First-principles data

Ba7V4O17 (space group R-3m)
functional: HSE06
formation energy: -2.88 eV/atom